First-principles data

We ran r2SCAN ΔSCF on r2SCAN+rVV10 geometries on a Cl atom (in Cl5Ta; bonded to Ta; Cl-Ta 2.32 Å; one of 3 alike) of reacted TaCl5 (inserted into a surface Si-O bond) on surface of dried amorphous SiO2, with exposed Si atoms under strain and 1.4 free OH per square nanometre (coverage 0.69 × 10¹⁴ cm⁻²) (remark: not checked against measurements; one small patch, and a learned potential made the glass; the surface is metastable, as it has a lower form; other products may be lower) and found that its core-level Cl 2p3/2 binding-energy shift (relative to Cl bonded to Ta in gaseous TaCl5, the mean over its unlike such atoms) is -1.52 eV, its initial-state part of the Cl 2p3/2 shift (relative to Cl bonded to Ta in gaseous TaCl5, the mean over its unlike such atoms) is -0.81 eV and its final-state (screening) part of the Cl 2p3/2 shift (relative to Cl bonded to Ta in gaseous TaCl5, the mean over its unlike such atoms) is -0.71 eV.